DFT results

Task: estimate the PBEsol result for Ru substituting for Os in NdOs4P12 (Im-3) (1 in 8).
Answer: lattice parameter along the a axis 8.044 Å, average bond length at the dopant site (6 nearest neighbors) 2.340 Å and relative change in mean atomic volume -0.167 %

Q: What does r2SCAN+rVV10 give for the (0001) surface of Sc4Co2Au (R-3m) (14.2 Å film)?
A: The DOS within ~0.2 eV of E<sub>F</sub> is 0.602 states/eV per atom.

Task: estimate the SevenNet-l3i5 (machine-learned potential) result for a (11-20)-oriented FePt<sub>2</sub> surface (No. 194) (t<sub>film</sub> = 8.6 Å).
Answer: E<sub>surf</sub> 1.35 J/m2

Q: What does HSE06 give for IrNiCu<sub>2</sub>Ag<sub>3</sub> (No. 8)?
A: The calculated energy band gap is 0.00 eV.

Q: What does LDA give for a neutral In-site vacancy (next to 4 P) in In<sub>4</sub>GaP<sub>4</sub>As (No. 119) (30-atom host supercell, chemical potentials taken from the elemental phases) (remark: doubtful: it includes the strain energy of another functional's geometry)?
A: The energy of formation is 4.51 eV.

Q: What does SG4 give for a neutral Sc-on-Pd antisite defect in Sc<sub>4</sub>Pd<sub>2</sub>AgGa (No. 166) (32 atoms/cell)?
A: The DOS within ~0.4 eV of E<sub>F</sub> is 0.875 states/eV per atom.

Task: estimate the r2SCAN+D3(BJ)+SOC result for a neutral Pt-site vacancy (4-fold site) in Ca<sub>2</sub>RhPt<sub>3</sub>Sn<sub>4</sub> (No. 115) (30-atom host supercell, chemical potentials taken from the elemental phases) (remark: doubtful: it includes the strain energy of another functional's geometry).
Answer: energy of formation 1.42 eV

Task: estimate the r²SCAN result for a neutral S-site vacancy (next to 2 Cd and 4 Pb) in Pb<sub>6</sub>CdSnS<sub>8</sub> (No. 10) (32 atoms/cell).
Answer: mean radial shift ⟨Δr⟩ of the defect's first neighbours (negative if inward) -0.028 Å and maximum host-atom displacement Δr<sub>max</sub> 0.421 Å

Q: What does HSE06+D3(BJ) give for a freestanding sheet of AuF<sub>2</sub> (No. 64) (2-layer slab) (remark: doubtful: the k-mesh, or the interpolation on it, may be too coarse)?
A: The DOS within ~0.2 eV of E<sub>F</sub> is 0.258 states/eV per atom.

Task: estimate the PBEsol result for the (010) surface of Cu2SiS2Se (Imm2) (11.0 Å film).
Answer: E<sub>surf</sub> 0.37 J/m2

Task: estimate the r²SCAN result for a (10-11)-oriented IrNi<sub>2</sub>Sb<sub>6</sub> surface (No. 162) (t<sub>film</sub> = 11.3 Å).
Answer: E<sub>surf</sub> 0.91 J/m2

Q: What does r2SCAN+D3(BJ)-ATM give for a freestanding sheet of Mo<sub>2</sub>SSe<sub>2</sub>Te (remark: doubtful)?
A: The ionization potential (IP) is 5.10 eV.

Q: What does HSE06 give for a (101)-oriented LaYAu<sub>4</sub> surface (No. 123) (t<sub>film</sub> = 10.4 Å)?
A: The work function Φ is 4.27 eV.

Q: What does HSE06 give for a (001)-oriented YGe surface (No. 141) (t<sub>film</sub> = 5.3 Å)?
A: The calculated energy band gap is 0.00 eV.
Experimentally, bulk YGe (Cmcm) has a band gap of 0 eV (metallic, no gap).

Q: What does PET-OMAD-S (machine-learned potential) give for InGa<sub>5</sub>BAs<sub>7</sub> (No. 160)?
A: The E<sub>form</sub> is -0.14 eV atom⁻¹.

Q: What does HISS give for Ti4AuSbN2 (P-6m2)?
A: The DOS within ~0.4 eV of E<sub>F</sub> is 0.507 states/eV per atom.

Task: estimate the MACE-MPA-0 (machine-learned potential) result for Li substituting for Pd in ZrPdSi (No. 62) (1 of 8 replaced).
Answer: substitution energy 1.28 eV

Task: estimate the HSE06 result for a (11-20)-oriented Mo<sub>2</sub>Ru<sub>3</sub>Ni surface (No. 156) (t<sub>film</sub> = 5.4 Å).
Answer: DOS within ~0.2 eV of E<sub>F</sub> 0.693 states/eV per atom

Task: estimate the PBEsol result for Sn substituting for Sc in AlB2-type ScB<sub>2</sub> (1 of 8 replaced).
Answer: substitution energy 4.42 eV

Task: estimate the r²SCAN result for W substituting for Ge (site 1 of 2) in GeSe2 (Fdd2) (1 in 12).
Answer: substitution energy 1.20 eV

Task: estimate the MS0 result for a (100)-oriented MgPb<sub>6</sub>S<sub>7</sub> surface (No. 12) (t<sub>film</sub> = 12.9 Å).
Answer: ionization potential (IP) 4.63 eV

Q: What does vdW-DF2 give for a sheet of AsSe2 (C2/m) (1 layer)?
A: The harmonic mean of the directional hole effective masses is 0.251 m_e.

Task: estimate the r²SCAN result for a (11-20)-oriented FeCo<sub>2</sub>Ni surface (No. 160) (t<sub>film</sub> = 7.4 Å).
Answer: work function Φ 4.29 eV

Task: estimate the PBEsol result for Bi substituting for Zr in ZrS (P4/nmm) (1 in 16).
Answer: substitution energy 3.66 eV

Q: What does r2SCAN+SOC give for Si substituting for Ge (9-fold site) in Pd<sub>3</sub>Ni<sub>4</sub>Ge<sub>4</sub> (No. 44) (1 of 12 replaced)?
A: The DOS within ~0.4 eV of E<sub>F</sub> is 0.399 states/eV per atom.

Task: estimate the HSE06+D3(BJ) result for a freestanding sheet of TiSe<sub>2</sub> (No. 194) (2-layer slab).
Answer: DOS within ~0.2 eV of E<sub>F</sub> 0.181 states/eV per atom

Task: estimate the HSE06 result for Sr<sub>4</sub>SSe<sub>3</sub> (No. 65).
Answer: lattice parameter along the a axis 8.789 Å, unit-cell parameter b 12.43 Å, lattice constant c 4.393 Å, volumetric mass density 4.287 g/cm3, mean nearest-neighbor separation 3.090 Å and mean interatomic distance between selenium and its 6 nearest neighbouring atoms 3.119 Å

Q: What does r²SCAN give for In2Al2Se3S (Cm)?
A: The average volume per atom is 28.5 Å³/atom.

Task: estimate the PBEsol result for the (010) surface of SrAgAl2Si (Imm2) (6.6 Å film).
Answer: E<sub>surf</sub> 1.01 J/m2

Q: What does AM05 give for Li substituting for Pd in FeCoPd2P2 (P-4m2) (1 in 8)?
A: The DOS within ~0.4 eV of E<sub>F</sub> is 0.566 states/eV per atom.

Q: What does PBEsol give for the (100) surface of CaCo2P2 (I4/mmm) (7.6 Å film)?
A: The mean nearest-neighbor separation is 2.262 Å, the separation of the film's two opposite outermost atomic planes is 6.237 Å and the smallest interatomic separation is 2.087 Å.

Task: estimate the r²SCAN result for a (001)-oriented SrIrIn<sub>2</sub>Ga<sub>2</sub> surface (No. 51) (t<sub>film</sub> = 21.8 Å).
Answer: E<sub>surf</sub> 0.85 J/m2